{"compound": "In5P2As2Sb", "space_group": "I-4m2, tetragonal", "method": "TASK", "calculated band gap [eV]": 0.7}